Simulation summary

[RPBE ΔSCF on r2SCAN+rVV10 geometries] clean TiN(100), surface Ti atom (bonded to H and 5 N, and to B of the adsorbate; 0.1 Å below the adsorbate-free surface's top heavy atom; one of 2 alike) beside intact adsorbed BH3, 0.86 nm⁻² coverage (remark: its lab check passed, but had no case like this; its calibration, in a metal, may not carry over): Ti 2p3/2 core-level binding energy relative to EF (calibrated against one experimental peak) = 454.83 eV